A substitutional H impurity at the O site (site 3 of 6) in orthorhombic ordered Ta1.5Nb0.5O5 in Amm2 (substituted fraction x = 1/20) was studied in r2SCAN (remark: doubtful), where its total magnetic moment per cell equals 0.155 μB and its maximum atom-resolved spin moment equals 0.021 μB.

Within PBE, a neutral vacancy on the Ga sublattice in orthorhombic ordered Ga0.5Al0.5P in Pmn21 (supercell of 32 atoms) (remark: doubtful: the moment doesn't fit the electron count, so bands are partly filled on this k-mesh) is found to have a total magnetic moment per cell of 1.889 μB and a maximum atom-resolved spin moment of 0.199 μB.

A substitutional Ba impurity at the Y site (site 2 of 3) in monoclinic ordered Y3Sc0.5In0.5N4 in C2/m (substituted fraction x = 1/12) was studied in PBE (remark: doubtful: the moment doesn't fit the electron count, so bands are partly filled on this k-mesh), where its total magnetic moment per cell equals 0.667 μB and its maximum atom-resolved spin moment equals 0.074 μB.

Ta substituting for Mo (next to 6 Te) in Mo4SSe3Te4 in P3m1 (1 in 16) was studied in rVV10 (remark: doubtful: the moment doesn't fit the electron count, so bands are partly filled on this k-mesh), where its total magnetic moment per cell equals 0.837 μB and its maximum atom-resolved spin moment equals 0.141 μB.

La substituting for Ba in BaMn2As2 in I4/mmm (1 in 5) was studied in PBEsol, where its total magnetic moment per cell equals 0.001 μB and its maximum atom-resolved spin moment equals 3.164 μB.

Within PBE, a neutral P vacancy in wurtzite AlP in P63mc (36-atom cell) (remark: doubtful) is found to have a total magnetic moment per cell of 0.258 μB and a maximum atom-resolved spin moment of 0.013 μB.

Within LDA, Br substituting for S (site 2 of 2) in In4TeSeS2 in P3m1 (1 in 8) (remark: doubtful) is found to have a total magnetic moment per cell of 0.001 μB and a maximum atom-resolved spin moment of 0.000 μB.

Within r2SCAN, a substitutional Bi impurity at the Se site (site 2 of 3) in monoclinic ZnCr2O2Se2 in Cm (substituted fraction x = 1/8) is found to have a total magnetic moment per cell of 23 μB and a maximum atom-resolved spin moment of 2.573 μB.

Within PBE, Nb substituting for Ti (site 2 of 2) in ZrTi3O8 in C222 (1 in 9) (remark: doubtful) is found to have a total magnetic moment per cell of 0.333 μB and a maximum atom-resolved spin moment of 0.045 μB.

Within LDA, a substitutional In impurity at the Zn site (site 5 of 6) in monoclinic Zn6S5Te in Cm (substituted fraction x = 1/12) (remark: doubtful) is found to have a total magnetic moment per cell of 0.002 μB and a maximum atom-resolved spin moment of 0.000 μB.

A substitutional Co impurity at the Y site in cubic Ga3YN4 in P-43m (substituted fraction x = 1/4) was studied in rVV10, where its total magnetic moment per cell equals 2 μB and its maximum atom-resolved spin moment equals 1.613 μB.

Within PBE+D3, a neutral vacancy on the N sublattice (next to 1 Ge and 2 Si) in tetragonal ordered Ge0.5Si2.5N4 in I-4 (supercell of 28 atoms) is found to have a total magnetic moment per cell of 1 μB and a maximum atom-resolved spin moment of 0.414 μB.

Within PBEsol, a neutral vacancy on the N sublattice (next to 1 Al, 1 Ga and 2 Sc) in monoclinic ordered Sc0.25Ga0.25Al0.5N in Pm (supercell of 32 atoms) is found to have a total magnetic moment per cell of 0.999 μB and a maximum atom-resolved spin moment of 0.156 μB.

A substitutional Br impurity at the Se site (site 3 of 3) in trigonal ordered Mo0.5W0.5S0.5Se1.5 in P3m1 (substituted fraction x = 1/12) was studied in LDA (remark: doubtful), where its total magnetic moment per cell equals 0.038 μB and its maximum atom-resolved spin moment equals 0.010 μB.

A substitutional Sc impurity at the Sr site in trigonal SrCeO3 in P3m1 (substituted fraction x = 1/6) was studied in r2SCAN+D3(BJ) (remark: doubtful: the moment doesn't fit the electron count, so bands are partly filled on this k-mesh), where its total magnetic moment per cell equals 0.830 μB and its maximum atom-resolved spin moment equals 0.293 μB.

A substitutional Cd impurity at the Na site (4-fold site) in tetragonal Na6PbO5 in I4mm (16.7% Cd doping) was studied in PBE0 (remark: doubtful), where its total magnetic moment per cell equals 0.407 μB and its maximum atom-resolved spin moment equals 0.092 μB.

Within rSCAN, a neutral Al vacancy (next to 4 P) in Al2GaP2As in P3m1 (24-atom cell) (remark: doubtful: the moment doesn't fit the electron count, so bands are partly filled on this k-mesh) is found to have a total magnetic moment per cell of 1.222 μB and a maximum atom-resolved spin moment of 0.215 μB.

A neutral vacancy on the Cu sublattice in trigonal ordered CuGa0.5Al0.5O2 in P-3m1 (supercell of 32 atoms) was studied in PBE (remark: doubtful), where its total magnetic moment per cell equals 1 μB.

A neutral vacancy on the Al sublattice in hexagonal Ga2AlN3 in P63mc (supercell of 48 atoms) was studied in PBE (remark: doubtful), where its total magnetic moment per cell equals 2.995 μB.

A neutral Sb vacancy in CoSb3 in Im-3 (32-atom cell) was studied in mBJ, where its total magnetic moment per cell equals 1 μB and its maximum atom-resolved spin moment equals 0.814 μB.

A substitutional Sc impurity at the Ti site in tetragonal ordered Zr0.5Ti0.5O2 in I-4m2 ((001)-oriented, in-plane biaxial strain of -1%, 1 of 5 sites doped) was studied in PBEsol, where its total magnetic moment per cell equals 1 μB and its maximum atom-resolved spin moment equals 0.185 μB.

Within HSE06, a neutral Sb-on-Ga antisite (site 1 of 2) in monoclinic ordered In0.2Ga0.4Al0.4Sb in Cm (supercell of 30 atoms) is found to have a total magnetic moment per cell of 0.000 μB and a maximum atom-resolved spin moment of 0.000 μB.

Sb substituting for Sn in TiSnS3Se in P3m1 (1 in 4) was studied in r2SCAN (remark: doubtful: the moment doesn't fit the electron count, so bands are partly filled on this k-mesh), where its total magnetic moment per cell equals 0.573 μB and its maximum atom-resolved spin moment equals 0.082 μB.

Within PBEsol+D3(BJ), a neutral vacancy on the Zn sublattice (site 3 of 3) in rhombohedral CdZn5O6 in R3 (supercell of 24 atoms) (remark: doubtful: the moment doesn't fit the electron count, so bands are partly filled on this k-mesh) is found to have a total magnetic moment per cell of 1.743 μB and a maximum atom-resolved spin moment of 0.354 μB.